{"formula": "HCl-adsorbed β-Ga₂O₃(010) (rearranged, initially clean, 10.2 molecules/nm²)", "case": "removal of one surface atom as H2O(g), 1.37 nm² supercell", "xc": "RPBE//r2SCAN+rVV10", "remark": "not checked against measurements; a rebuilt layer, which a real surface needn't reach; an upper bound", "lowest-energy removal cost among the sites examined, any ligands taken off the surface [eV]": 0.66}
{"formula": "clausthalite (PbSe)", "case": "silicon substituting for selenium, best-case growth conditions for incorporation, μ_Si = 0 eV and μ_Se = -1.33 eV with the elemental standard states as zero", "xc": "r2SCAN+rVV10 with HSE06 band edges", "remark": "not checked against measurements", "energy of formation for net charge -1 with the electron chemical potential at the VBM [eV]": 2.54, "energy of formation for net charge -2 with the electron chemical potential at the VBM [eV]": 2.56, "defect formation enthalpy with the Fermi energy at midgap [eV]": 1.84}
{"formula": "gas-phase oxidative addition CuCp + CH4 → CuH(CH3)Cp", "xc": "CCSD(T)//ωB97X-D3(BJ)", "remark": "the same calculation in ωB97M-V missed its lab check on transition metals' reaction enthalpies; a large T1 diagnostic; a species has a lower, rearranged form; a species is a high-lying triplet, not what would really form", "enthalpy change of the reaction at 298 K [kJ mol⁻¹]": 271.2}
{"formula": "bare MgO(100) surface", "case": "ordered monolayer of the amine C10H6F17N (R-NH2 → RNH2*, R = 1H,1H,2H,2H-perfluorodecyl), surface density 2.84 molecules per nm², 1 in each cell", "xc": "BEEF-vdW on rev-vdW-DF2 geometries", "remark": "this kind of calculation missed its lab check; such changes were mostly too negative", "work function shift relative to the uncoated surface, from the vacuum potential step in the absence of band bending [eV]": -0.50}
{"formula": "Hf(NEtMe)4 adsorbed on hydroxylated bixbyite In2O3(111), with 3.4 bridging OH per nm²", "case": "molecular adsorption, coverage 0.56 nm⁻²", "xc": "rev-vdW-DF2//r2SCAN+rVV10", "remark": "not checked against measurements; at best metastable, as a reacted form is lower in r2SCAN+rVV10; a bond of the surface opens", "energy of adsorption, negative when adsorption is favorable [eV]": -1.40}
{"formula": "α-quartz SiO₂", "sg": "No. 154", "case": "sulfur substituting for oxygen complexed with magnesium substituting for silicon, charge +1, spin 1/2, about C1 symmetry, nucleus: O with 1 S at 1.59 Å and 1 Si at 1.72 Å, 1.59 Å from the atom with the most spin", "xc": "HSE06 hybrid DFT", "remark": "this charge is never the stable one", "¹⁷O principal hyperfine coupling constant (smallest in magnitude) [MHz]": 7.08, "oxygen-17 hyperfine interaction tensor eigenvalue with the middle absolute value [MHz]": 8.10, "¹⁷O HFC principal value Aii (greatest in magnitude) [MHz]": -64.8, "core-polarization contribution to the ¹⁷O isotropic hyperfine coupling constant [MHz]": 19.5}
{"formula": "alpha-Al₂O₃", "sg": "No. 167", "case": "silicon substituting for aluminum complexed with magnesium substituting for aluminum, charge -1, spin 1/2, about C1 symmetry, nucleus: O with 1 Si at 1.73 Å and 3 Al at 1.89 to 2.09 Å, 1.73 Å from the atom with the most spin", "xc": "DD-PBE0 on HSE06 geometries", "remark": "this charge is never the stable one", "Fermi contact hyperfine coupling a_iso of ¹⁷O [MHz]": -86.1, "electron–nuclear dipolar coupling constant T for ¹⁷O (A∥ = A_iso + 2T) [MHz]": -7.23, "local spin population from Voronoi analysis [electrons]": 0.047}
{"formula": "luzonite-type AlGa₃As₄", "case": "interstitial zinc atom, atomically ordered alloy", "xc": "HSE06 hybrid DFT", "remark": "a further charge may be stable; a lower state may be missing; this method missed its lab check", "most positive thermodynamically stable charge state [e]": 2}